Simulation summary

Formula	Space group	Case	Theory	Remark	Result	observed
CdZnS2(010) slab	Pmc2_1	6.9 Å thick film	Stillinger-Weber (force field)	-	surface energy 0.84 J/m2	-
Pd2Se3	Cmcm	sheet, 3 layers	LDA	-	CBM depth below vacuum 4.72 eV	-
Ta2Se3	P2_1/m	-	r²SCAN+SOC	doubtful: it includes the strain energy of another functional's geometry	E_form -0.85 eV atom⁻¹	-
OsO2Cl2	I4/mmm	-	r²SCAN+D3(BJ)-ATM	-	D(E) averaged from about 0.2 eV below to about 0.2 eV above E_F 0.609 states/eV per atom; near-E_F spin polarization -43.58 %; maximum local spin moment 0.272 μ_B	-
RhNi3Se8	P-3m1	free-standing 2D crystal, 2-layer	r²SCAN+rVV10	-	cleavage energy E_cl 0.60 J/m2	-
BiSb3As4Se4	Cm	-	rev-vdW-DF2	doubtful: the cell and its end members may not have kept one structure	alloy formation enthalpy from the C2/m parent compounds BiAsSe and SbAsSe 1.635 meV atom⁻¹	-
PdZn3	I4/mmm	(100) surface, 9.2 Å film	PBEsol	-	D(E) averaged from about 0.2 eV below to about 0.2 eV above E_F 0.317 states/eV per atom	-
Zr3SnSi	Cmmm	-	MACE-MPA-0 (machine-learned potential)	-	E_form -0.67 eV atom⁻¹	-
SnSi3	P1	neutral Si vacancy (site 4 of 6), 32-atom cell, Si-rich	SevenNet-0 (machine-learned potential)	-	defect formation enthalpy ΔH_f 1.38 eV	-
Ta4NbC5	I4/m	-	PBEsol	-	lowest zone-center optical phonon frequency (negative if imaginary) 129.0 cm⁻¹	-
rock-salt ZnO	Fm-3m	Y substituting for Zn, 3.7% Y	HSE06	-	computed largest energy gap near the Fermi level 2.487 eV; computed electronic gap between occupied and empty levels 0.000 eV	undoped ZnO (phase not stated): band gap = 3.2 eV (probably optical gap)
Sr4CaS5	I4/mmm	-	mBEEF	doubtful	m_e* 0.45 m_e	-